Simulation summary

gas-phase ligand exchange Ta((CH3)3CN)(N(CH3)2)3 + Si2H6 → TaH((CH3)3CN)(N(CH3)2)2 + CH3N(CH3)SiH2SiH3 by transition-state theory with Eckart tunneling on PW6B95-D3(BJ)//ωB97X-D3(BJ) (remark: not checked against measurements) -> log₁₀ of the second-order rate constant (cm³ molecule⁻¹ s⁻¹) in the infinite-pressure limit at 100 °C -19.4, log₁₀ of the second-order rate constant (cm³ molecule⁻¹ s⁻¹) in the infinite-pressure limit at 200 °C -18.8, log₁₀ of the second-order rate constant (cm³ molecule⁻¹ s⁻¹) in the infinite-pressure limit at 300 °C -18.3, log₁₀ of the second-order rate constant (cm³ molecule⁻¹ s⁻¹) in the infinite-pressure limit at 400 °C -17.9
silyl-transfer reaction SiBr4 + Si2H6 → SiH3SiBr3 + SiH3Br in the gas phase by transition-state theory with Eckart tunneling on PW6B95-D3(BJ)//ωB97X-D3(BJ) (remark: not checked against measurements) -> log₁₀ of the second-order rate constant (cm³ molecule⁻¹ s⁻¹) in the infinite-pressure limit at 100 °C -46.6, log₁₀ of the second-order rate constant (cm³ molecule⁻¹ s⁻¹) in the infinite-pressure limit at 200 °C -39.7, log₁₀ of the second-order rate constant (cm³ molecule⁻¹ s⁻¹) in the infinite-pressure limit at 300 °C -35.2, log₁₀ of the second-order rate constant (cm³ molecule⁻¹ s⁻¹) in the infinite-pressure limit at 400 °C -32.0
the gas-phase reaction HfCl4 + SiF(OSiH3)3 → HfCl3F + SiCl(OSiH3)3, second reactant: a molecular model of a fluoride; surface modeled: silica by transition-state theory with Eckart tunneling on r²SCAN-D4//ωB97X-D3(BJ) (remark: not checked against measurements; another of the model's groups binds in the highest saddle, which may lie too low) -> log₁₀ of the second-order rate constant (cm³ molecule⁻¹ s⁻¹) in the infinite-pressure limit at 100 °C -23.7, log₁₀ of the second-order rate constant (cm³ molecule⁻¹ s⁻¹) in the infinite-pressure limit at 200 °C -22.1, log₁₀ of the second-order rate constant (cm³ molecule⁻¹ s⁻¹) in the infinite-pressure limit at 300 °C -21.1, log₁₀ of the second-order rate constant (cm³ molecule⁻¹ s⁻¹) in the infinite-pressure limit at 400 °C -20.3
the gas-phase reaction Hf(CH3O)3Cp + HOSiH2OSiH2OH → Hf(OSiH2OSiH2OH)(CH3O)2Cp + CH3OH, second reactant: a molecular model of a pair of neighbouring silanols; surface modeled: silica by transition-state theory with Eckart tunneling on ωB97M-V//ωB97X-D3(BJ) (remark: not checked against measurements; a proton relay through the neighboring OH wasn't searched, and can be far lower; overstated, as the saddle lies below the reactants) -> log₁₀ of the second-order rate constant (cm³ molecule⁻¹ s⁻¹) in the infinite-pressure limit at 100 °C -10.8, log₁₀ of the second-order rate constant (cm³ molecule⁻¹ s⁻¹) in the infinite-pressure limit at 200 °C -12.3, log₁₀ of the second-order rate constant (cm³ molecule⁻¹ s⁻¹) in the infinite-pressure limit at 300 °C -13.3, log₁₀ of the second-order rate constant (cm³ molecule⁻¹ s⁻¹) in the infinite-pressure limit at 400 °C -14.0
the gas-phase oxidative addition CuI + HCl → CuHClI by transition-state theory with Eckart tunneling on ωB97M-V//ωB97X-D3(BJ) (remark: this method missed its lab check on rates; needs a change of spin, so may be far slower; may be far slower at low pressure; a path in another spin may be far faster) -> log10 of the HPL rate coefficient (cm³ molecule⁻¹ s⁻¹) on the triplet PES at 100 °C -46.7, log10 of the HPL rate coefficient (cm³ molecule⁻¹ s⁻¹) on the triplet PES at 200 °C -39.1, log10 of the HPL rate coefficient (cm³ molecule⁻¹ s⁻¹) on the triplet PES at 300 °C -34.2, log10 of the HPL rate coefficient (cm³ molecule⁻¹ s⁻¹) on the triplet PES at 400 °C -30.7
gas-phase reaction RuCp2 + SiF(OSiH3)3 → RuCpF + Si(OSiH3)3(cyclo[CHCHCHCHCH]), second reactant: a molecular model of a fluoride; surface modeled: silica by transition-state theory with Eckart tunneling on ωB97M-V//ωB97X-D3(BJ) (remark: not checked against measurements; in ωB97M-V at 300 °C it's limited by the products' separation, so only an upper bound) -> log₁₀ of the second-order rate constant (cm³ molecule⁻¹ s⁻¹) in the infinite-pressure limit at 100 °C -59.4, log₁₀ of the second-order rate constant (cm³ molecule⁻¹ s⁻¹) in the infinite-pressure limit at 200 °C -48.3, log₁₀ of the second-order rate constant (cm³ molecule⁻¹ s⁻¹) in the infinite-pressure limit at 300 °C -41.1, log₁₀ of the second-order rate constant (cm³ molecule⁻¹ s⁻¹) in the infinite-pressure limit at 400 °C -36.1
protolysis reaction TaF5(g) + (CH3)3CNH2(g) → Ta((CH3)3CNH)F4(g) + HF(g) by transition-state theory with Eckart tunneling on ωB97M-V//ωB97X-D3(BJ) (remark: this method missed its lab check on rates; the pair may be trapped as a complex) -> log₁₀ of the second-order rate constant (cm³ molecule⁻¹ s⁻¹) in the infinite-pressure limit at 100 °C -20.0, log₁₀ of the second-order rate constant (cm³ molecule⁻¹ s⁻¹) in the infinite-pressure limit at 200 °C -18.8, log₁₀ of the second-order rate constant (cm³ molecule⁻¹ s⁻¹) in the infinite-pressure limit at 300 °C -17.9, log₁₀ of the second-order rate constant (cm³ molecule⁻¹ s⁻¹) in the infinite-pressure limit at 400 °C -17.3
gas-phase formation of GeHCl3 and SiH3SiH2Cl from GeCl4 and Si2H6 via ligand exchange by transition-state theory with Eckart tunneling on ωB97M-V//ωB97X-D3(BJ) (remark: not checked against measurements) -> log₁₀ of the second-order rate constant (cm³ molecule⁻¹ s⁻¹) in the infinite-pressure limit at 100 °C -37.7, log₁₀ of the second-order rate constant (cm³ molecule⁻¹ s⁻¹) in the infinite-pressure limit at 200 °C -32.6, log₁₀ of the second-order rate constant (cm³ molecule⁻¹ s⁻¹) in the infinite-pressure limit at 300 °C -29.2, log₁₀ of the second-order rate constant (cm³ molecule⁻¹ s⁻¹) in the infinite-pressure limit at 400 °C -26.8
gas-phase formation of MoClF4 and SiH2ClF from MoF5 and SiH2Cl2 via ligand exchange by transition-state theory with Eckart tunneling on CCSD(T)//ωB97X-D3(BJ) (remark: not checked against measurements; its basis overbinds saddles with such heavy atoms, so the barrier is probably too low) -> log₁₀ of the second-order rate constant (cm³ molecule⁻¹ s⁻¹) in the infinite-pressure limit at 100 °C -17.2, log₁₀ of the second-order rate constant (cm³ molecule⁻¹ s⁻¹) in the infinite-pressure limit at 200 °C -16.7, log₁₀ of the second-order rate constant (cm³ molecule⁻¹ s⁻¹) in the infinite-pressure limit at 300 °C -16.4, log₁₀ of the second-order rate constant (cm³ molecule⁻¹ s⁻¹) in the infinite-pressure limit at 400 °C -16.2
silyl-transfer reaction ZnCl2 + SiH2Cl2 → Zn(SiHCl2)Cl + HCl in the gas phase by transition-state theory with Eckart tunneling on r²SCAN-D4//ωB97X-D3(BJ) (remark: not checked against measurements) -> log₁₀ of the second-order rate constant (cm³ molecule⁻¹ s⁻¹) in the infinite-pressure limit at 100 °C -32.7, log₁₀ of the second-order rate constant (cm³ molecule⁻¹ s⁻¹) in the infinite-pressure limit at 200 °C -28.6, log₁₀ of the second-order rate constant (cm³ molecule⁻¹ s⁻¹) in the infinite-pressure limit at 300 °C -25.9, log₁₀ of the second-order rate constant (cm³ molecule⁻¹ s⁻¹) in the infinite-pressure limit at 400 °C -23.9
gas-phase formation of WHCl5 and SiHCl3 from WCl6 and SiH2Cl2 via ligand exchange by transition-state theory with Eckart tunneling on PW6B95-D3(BJ)//ωB97X-D3(BJ) (remark: not checked against measurements) -> log₁₀ of the second-order rate constant (cm³ molecule⁻¹ s⁻¹) in the infinite-pressure limit at 100 °C -26.9, log₁₀ of the second-order rate constant (cm³ molecule⁻¹ s⁻¹) in the infinite-pressure limit at 200 °C -24.3, log₁₀ of the second-order rate constant (cm³ molecule⁻¹ s⁻¹) in the infinite-pressure limit at 300 °C -22.6, log₁₀ of the second-order rate constant (cm³ molecule⁻¹ s⁻¹) in the infinite-pressure limit at 400 °C -21.4
the gas-phase abstraction NiCl2 + H → NiCl + HCl by transition-state theory with Eckart tunneling on PBE0-D3(BJ)//ωB97X-D3(BJ) (remark: not checked against measurements; in ωB97M-V at 300 °C it's limited by collisions, so only an upper bound; overstated, as the saddle lies below the reactants) -> log₁₀ of the second-order rate constant (cm³ molecule⁻¹ s⁻¹) in the infinite-pressure limit at 100 °C -8.7, log₁₀ of the second-order rate constant (cm³ molecule⁻¹ s⁻¹) in the infinite-pressure limit at 200 °C -8.6, log₁₀ of the second-order rate constant (cm³ molecule⁻¹ s⁻¹) in the infinite-pressure limit at 300 °C -8.6, log₁₀ of the second-order rate constant (cm³ molecule⁻¹ s⁻¹) in the infinite-pressure limit at 400 °C -8.5
the gas-phase protolysis SiCl(CH3)3 + HCOOH → SiCl(CH3)2(OCHO) + CH4 by transition-state theory with Eckart tunneling on CCSD(T)//ωB97X-D3(BJ) (remark: the same calculation in ωB97M-V missed its lab check on rates) -> log₁₀ of the second-order rate constant (cm³ molecule⁻¹ s⁻¹) in the infinite-pressure limit at 100 °C -37.6, log₁₀ of the second-order rate constant (cm³ molecule⁻¹ s⁻¹) in the infinite-pressure limit at 200 °C -32.9, log₁₀ of the second-order rate constant (cm³ molecule⁻¹ s⁻¹) in the infinite-pressure limit at 300 °C -29.8, log₁₀ of the second-order rate constant (cm³ molecule⁻¹ s⁻¹) in the infinite-pressure limit at 400 °C -27.6
the gas-phase addition Ta((CH3)3CN)(N(CH3)2)3 + N2H4 → Ta((CH3)3CNH)(N(CH3)2)3(NH2NH) by transition-state theory with Eckart tunneling on PW6B95-D3(BJ)//ωB97X-D3(BJ) (remark: not checked against measurements; may be far slower at low pressure) -> log₁₀ of the second-order rate constant (cm³ molecule⁻¹ s⁻¹) in the infinite-pressure limit at 100 °C -22.5, log₁₀ of the second-order rate constant (cm³ molecule⁻¹ s⁻¹) in the infinite-pressure limit at 200 °C -21.0, log₁₀ of the second-order rate constant (cm³ molecule⁻¹ s⁻¹) in the infinite-pressure limit at 300 °C -19.9, log₁₀ of the second-order rate constant (cm³ molecule⁻¹ s⁻¹) in the infinite-pressure limit at 400 °C -19.1
the gas-phase ligand exchange Ir(acac)(CO)2 + AlCl3 → IrCl(CO)2 + Al(acac)Cl2, acac: acetylacetonate by transition-state theory with Eckart tunneling on PW6B95-D3(BJ)//ωB97X-D3(BJ) (remark: not checked against measurements; in ωB97M-V at 300 °C it's limited by collisions, so only an upper bound; overstated, as the saddle lies below the reactants) -> log₁₀ of the second-order rate constant (cm³ molecule⁻¹ s⁻¹) in the infinite-pressure limit at 100 °C -9.6, log₁₀ of the second-order rate constant (cm³ molecule⁻¹ s⁻¹) in the infinite-pressure limit at 200 °C -9.6, log₁₀ of the second-order rate constant (cm³ molecule⁻¹ s⁻¹) in the infinite-pressure limit at 300 °C -9.6, log₁₀ of the second-order rate constant (cm³ molecule⁻¹ s⁻¹) in the infinite-pressure limit at 400 °C -9.7
the gas-phase protolysis Al(CH3)2Cl + N2H4 → Al(NH2NH)(CH3)Cl + CH4 by transition-state theory with Eckart tunneling on CCSD(T)//ωB97X-D3(BJ) (remark: the same calculation in ωB97M-V missed its lab check on rates) -> log₁₀ of the second-order rate constant (cm³ molecule⁻¹ s⁻¹) in the infinite-pressure limit at 100 °C -17.2, log₁₀ of the second-order rate constant (cm³ molecule⁻¹ s⁻¹) in the infinite-pressure limit at 200 °C -16.7, log₁₀ of the second-order rate constant (cm³ molecule⁻¹ s⁻¹) in the infinite-pressure limit at 300 °C -16.3, log₁₀ of the second-order rate constant (cm³ molecule⁻¹ s⁻¹) in the infinite-pressure limit at 400 °C -15.9
gas-phase reaction Al(CH3)3 + cyclo[OSiH2OSiH2OSiH2] → Al(OSiH2OSiH2OSiH2CH3)(CH3)2, second reactant: a molecular model of a siloxane ring of three Si; surface modeled: silica by transition-state theory with Eckart tunneling on ωB97M-V//ωB97X-D3(BJ) (remark: not checked against measurements) -> log₁₀ of the second-order rate constant (cm³ molecule⁻¹ s⁻¹) in the infinite-pressure limit at 100 °C -19.0, log₁₀ of the second-order rate constant (cm³ molecule⁻¹ s⁻¹) in the infinite-pressure limit at 200 °C -18.1, log₁₀ of the second-order rate constant (cm³ molecule⁻¹ s⁻¹) in the infinite-pressure limit at 300 °C -17.4, log₁₀ of the second-order rate constant (cm³ molecule⁻¹ s⁻¹) in the infinite-pressure limit at 400 °C -17.0
the gas-phase reaction HfCl4 + SiH3OH → Hf(OSiH3)Cl3 + HCl, second reactant: a molecular model of a lone silanol, in its smallest model; surface modeled: silica by transition-state theory with Eckart tunneling on CCSD(T)//ωB97X-D3(BJ) (remark: not checked against measurements; its basis overbinds saddles with such heavy atoms, so the barrier is probably too low) -> log₁₀ of the second-order rate constant (cm³ molecule⁻¹ s⁻¹) in the infinite-pressure limit at 100 °C -13.5, log₁₀ of the second-order rate constant (cm³ molecule⁻¹ s⁻¹) in the infinite-pressure limit at 200 °C -13.6, log₁₀ of the second-order rate constant (cm³ molecule⁻¹ s⁻¹) in the infinite-pressure limit at 300 °C -13.7, log₁₀ of the second-order rate constant (cm³ molecule⁻¹ s⁻¹) in the infinite-pressure limit at 400 °C -13.8
Cu(C2H5)(acac) + Zn(C2H5)(acac) product channel of the gas-phase Cu(acac)2 + Zn(C2H5)2 reaction, acac: acetylacetonate by transition-state theory with Eckart tunneling on PW6B95-D3(BJ)//ωB97X-D3(BJ) (remark: not checked against measurements; overstated, as the saddle lies below the reactants) -> log₁₀ of the second-order rate constant (cm³ molecule⁻¹ s⁻¹) in the infinite-pressure limit at 100 °C -13.4, log₁₀ of the second-order rate constant (cm³ molecule⁻¹ s⁻¹) in the infinite-pressure limit at 200 °C -14.0, log₁₀ of the second-order rate constant (cm³ molecule⁻¹ s⁻¹) in the infinite-pressure limit at 300 °C -14.4, log₁₀ of the second-order rate constant (cm³ molecule⁻¹ s⁻¹) in the infinite-pressure limit at 400 °C -14.6
silyl-transfer reaction YCl3 + SiH4 → Y(SiH3)Cl2 + HCl in the gas phase by transition-state theory with Eckart tunneling on ωB97M-V//ωB97X-D3(BJ) (remark: not checked against measurements; in ωB97M-V at 300 °C it's limited by the products' separation, so only an upper bound) -> log₁₀ of the second-order rate constant (cm³ molecule⁻¹ s⁻¹) in the infinite-pressure limit at 100 °C -40.0, log₁₀ of the second-order rate constant (cm³ molecule⁻¹ s⁻¹) in the infinite-pressure limit at 200 °C -33.2, log₁₀ of the second-order rate constant (cm³ molecule⁻¹ s⁻¹) in the infinite-pressure limit at 300 °C -28.7, log₁₀ of the second-order rate constant (cm³ molecule⁻¹ s⁻¹) in the infinite-pressure limit at 400 °C -25.7
the gas-phase protolysis Rh(EtCp)(CO)2 + HI → RhI(CO)2 + EtCpH, EtCpH: 1-ethylcyclopentadiene by transition-state theory with Eckart tunneling on PBE0-D3(BJ)//ωB97X-D3(BJ) (remark: the same calculation in ωB97M-V missed its lab check on rates) -> log₁₀ of the second-order rate constant (cm³ molecule⁻¹ s⁻¹) in the infinite-pressure limit at 100 °C -22.1, log₁₀ of the second-order rate constant (cm³ molecule⁻¹ s⁻¹) in the infinite-pressure limit at 200 °C -20.3, log₁₀ of the second-order rate constant (cm³ molecule⁻¹ s⁻¹) in the infinite-pressure limit at 300 °C -19.2, log₁₀ of the second-order rate constant (cm³ molecule⁻¹ s⁻¹) in the infinite-pressure limit at 400 °C -18.3
the gas-phase protolysis Si(CH3)3(N(CH3)2) + HI → SiI(CH3)2(N(CH3)2) + CH4 by transition-state theory with Eckart tunneling on r²SCAN-D4//ωB97X-D3(BJ) (remark: the same calculation in ωB97M-V missed its lab check on rates) -> log₁₀ of the second-order rate constant (cm³ molecule⁻¹ s⁻¹) in the infinite-pressure limit at 100 °C -27.0, log₁₀ of the second-order rate constant (cm³ molecule⁻¹ s⁻¹) in the infinite-pressure limit at 200 °C -24.3, log₁₀ of the second-order rate constant (cm³ molecule⁻¹ s⁻¹) in the infinite-pressure limit at 300 °C -22.5, log₁₀ of the second-order rate constant (cm³ molecule⁻¹ s⁻¹) in the infinite-pressure limit at 400 °C -21.2
gas-phase reaction Ru(tmm)(CO)2 + Si(CH3)(OSiH3)3 → Ru(Si(OSiH3)3)(CH3)(tmm)(CO)2, second reactant: a molecular model of a methyl; surface modeled: a low-k organosilicate; tmm: trimethylenemethane by transition-state theory with Eckart tunneling on ωB97M-V//ωB97X-D3(BJ) (remark: not checked against measurements; the pair has a much lower bound form, so the molecule may stay on the site instead) -> log₁₀ of the second-order rate constant (cm³ molecule⁻¹ s⁻¹) in the infinite-pressure limit at 100 °C -21.3, log₁₀ of the second-order rate constant (cm³ molecule⁻¹ s⁻¹) in the infinite-pressure limit at 200 °C -20.4, log₁₀ of the second-order rate constant (cm³ molecule⁻¹ s⁻¹) in the infinite-pressure limit at 300 °C -19.8, log₁₀ of the second-order rate constant (cm³ molecule⁻¹ s⁻¹) in the infinite-pressure limit at 400 °C -19.4
the gas-phase abstraction Ru(C6H6)(chd) + CH3 → Ru(cyclo[CH2CHCHCHCHCH])(C6H6) + CH4, chd: 1,3-cyclohexadiene by transition-state theory with Eckart tunneling on PW6B95-D3(BJ)//ωB97X-D3(BJ) (remark: not checked against measurements) -> log₁₀ of the second-order rate constant (cm³ molecule⁻¹ s⁻¹) in the infinite-pressure limit at 100 °C -16.6, log₁₀ of the second-order rate constant (cm³ molecule⁻¹ s⁻¹) in the infinite-pressure limit at 200 °C -16.1, log₁₀ of the second-order rate constant (cm³ molecule⁻¹ s⁻¹) in the infinite-pressure limit at 300 °C -15.6, log₁₀ of the second-order rate constant (cm³ molecule⁻¹ s⁻¹) in the infinite-pressure limit at 400 °C -15.3
gas-phase protolysis Ru(EtCp)2 + CH3OH → Ru(CH3O)(EtCp) + EtCpH, EtCpH: 1-ethylcyclopentadiene by transition-state theory with Eckart tunneling on PW6B95-D3(BJ)//ωB97X-D3(BJ) (remark: the same calculation in ωB97M-V missed its lab check on rates) -> log₁₀ of the second-order rate constant (cm³ molecule⁻¹ s⁻¹) in the infinite-pressure limit at 100 °C -43.0, log₁₀ of the second-order rate constant (cm³ molecule⁻¹ s⁻¹) in the infinite-pressure limit at 200 °C -36.3, log₁₀ of the second-order rate constant (cm³ molecule⁻¹ s⁻¹) in the infinite-pressure limit at 300 °C -32.4, log₁₀ of the second-order rate constant (cm³ molecule⁻¹ s⁻¹) in the infinite-pressure limit at 400 °C -29.7
gas-phase silylation Rh(acac)(cod) + Si2H6 → Rh(SiH3)(cod) + SiH3OC(CH3)(CHC(CH3)(O)), acac: acetylacetonate, cod: 1,5-cyclooctadiene by transition-state theory with Eckart tunneling on ωB97M-V//ωB97X-D3(BJ) (remark: not checked against measurements; a far lower saddle may exist) -> log₁₀ of the second-order rate constant (cm³ molecule⁻¹ s⁻¹) in the infinite-pressure limit at 100 °C -21.9, log₁₀ of the second-order rate constant (cm³ molecule⁻¹ s⁻¹) in the infinite-pressure limit at 200 °C -20.4, log₁₀ of the second-order rate constant (cm³ molecule⁻¹ s⁻¹) in the infinite-pressure limit at 300 °C -19.5, log₁₀ of the second-order rate constant (cm³ molecule⁻¹ s⁻¹) in the infinite-pressure limit at 400 °C -18.8
the gas-phase reaction Ru(C2H5)Cp(CO)2 + cyclo[OSiH2OSiH2OSiH2OSiH2] → Ru(OSiH2OSiH2OSiH2OSiH2CH2CH3)Cp(CO)2, second reactant: a molecular model of a siloxane ring of four Si; surface modeled: silica by transition-state theory with Eckart tunneling on ωB97M-V//ωB97X-D3(BJ) (remark: not checked against measurements; part of the path wasn't followed, so the barrier may be higher) -> log₁₀ of the second-order rate constant (cm³ molecule⁻¹ s⁻¹) in the infinite-pressure limit at 100 °C -49.1, log₁₀ of the second-order rate constant (cm³ molecule⁻¹ s⁻¹) in the infinite-pressure limit at 200 °C -42.2, log₁₀ of the second-order rate constant (cm³ molecule⁻¹ s⁻¹) in the infinite-pressure limit at 300 °C -37.7, log₁₀ of the second-order rate constant (cm³ molecule⁻¹ s⁻¹) in the infinite-pressure limit at 400 °C -34.5
gas-phase reaction MoO2Br2 + SiH3OH → MoO(OSiH3)(OH)Br2, second reactant: a molecular model of a lone silanol, in its smallest model; surface modeled: silica by transition-state theory with Eckart tunneling on CCSD(T)//ωB97X-D3(BJ) (remark: not checked against measurements; its basis overbinds saddles with such heavy atoms, so the barrier is probably too low) -> log₁₀ of the second-order rate constant (cm³ molecule⁻¹ s⁻¹) in the infinite-pressure limit at 100 °C -24.6, log₁₀ of the second-order rate constant (cm³ molecule⁻¹ s⁻¹) in the infinite-pressure limit at 200 °C -22.7, log₁₀ of the second-order rate constant (cm³ molecule⁻¹ s⁻¹) in the infinite-pressure limit at 300 °C -21.4, log₁₀ of the second-order rate constant (cm³ molecule⁻¹ s⁻¹) in the infinite-pressure limit at 400 °C -20.4
gas-phase formation of MoO(CH3)F3 and Al(CH3)2F from MoOF4 and Al(CH3)3 via ligand exchange by transition-state theory with Eckart tunneling on ωB97M-V//ωB97X-D3(BJ) (remark: not checked against measurements; overstated, as the saddle lies below the reactants) -> log₁₀ of the second-order rate constant (cm³ molecule⁻¹ s⁻¹) in the infinite-pressure limit at 100 °C -9.5, log₁₀ of the second-order rate constant (cm³ molecule⁻¹ s⁻¹) in the infinite-pressure limit at 200 °C -9.6, log₁₀ of the second-order rate constant (cm³ molecule⁻¹ s⁻¹) in the infinite-pressure limit at 300 °C -10.0, log₁₀ of the second-order rate constant (cm³ molecule⁻¹ s⁻¹) in the infinite-pressure limit at 400 °C -10.5
the gas-phase oxidative addition Ir(CH2CHCH2)(CO)2 + HCl → IrH(CH2CHCH2)Cl(CO)2 by transition-state theory with Eckart tunneling on PBE0-D3(BJ)//ωB97X-D3(BJ) (remark: the same calculation in ωB97M-V missed its lab check on rates; may be far slower at low pressure) -> log₁₀ of the second-order rate constant (cm³ molecule⁻¹ s⁻¹) in the infinite-pressure limit at 100 °C -17.8, log₁₀ of the second-order rate constant (cm³ molecule⁻¹ s⁻¹) in the infinite-pressure limit at 200 °C -16.9, log₁₀ of the second-order rate constant (cm³ molecule⁻¹ s⁻¹) in the infinite-pressure limit at 300 °C -16.2, log₁₀ of the second-order rate constant (cm³ molecule⁻¹ s⁻¹) in the infinite-pressure limit at 400 °C -15.7
the gas-phase protolysis NbCl5 + (CH3)3CNH2 → Nb((CH3)3CNH)Cl4 + HCl by transition-state theory with Eckart tunneling on r²SCAN-D4//ωB97X-D3(BJ) (remark: the same calculation in ωB97M-V missed its lab check on rates) -> log₁₀ of the second-order rate constant (cm³ molecule⁻¹ s⁻¹) in the infinite-pressure limit at 100 °C -19.2, log₁₀ of the second-order rate constant (cm³ molecule⁻¹ s⁻¹) in the infinite-pressure limit at 200 °C -18.3, log₁₀ of the second-order rate constant (cm³ molecule⁻¹ s⁻¹) in the infinite-pressure limit at 300 °C -17.7, log₁₀ of the second-order rate constant (cm³ molecule⁻¹ s⁻¹) in the infinite-pressure limit at 400 °C -17.3
gas-phase reaction Al(CH3CH(CH3)O)(CH3)2 + cyclo[CH2SiH2CH2SiH2] → Al(CH2SiH2CH2SiH2CH3)(CH3CH(CH3)O)(CH3), second reactant: a molecular model of a carbosilane ring of two Si; surface modeled: a low-k organosilicate by transition-state theory with Eckart tunneling on ωB97M-V//ωB97X-D3(BJ) (remark: not checked against measurements; another of the model's groups binds in the highest saddle, which may lie too low) -> log₁₀ of the second-order rate constant (cm³ molecule⁻¹ s⁻¹) in the infinite-pressure limit at 100 °C -30.2, log₁₀ of the second-order rate constant (cm³ molecule⁻¹ s⁻¹) in the infinite-pressure limit at 200 °C -27.3, log₁₀ of the second-order rate constant (cm³ molecule⁻¹ s⁻¹) in the infinite-pressure limit at 300 °C -25.4, log₁₀ of the second-order rate constant (cm³ molecule⁻¹ s⁻¹) in the infinite-pressure limit at 400 °C -24.0